Calculated properties

hybrid DFT (HSE06) gives ZnAlSbTe [R3m] a calculated smallest direct band-gap energy E_g,dir of 0.09 eV.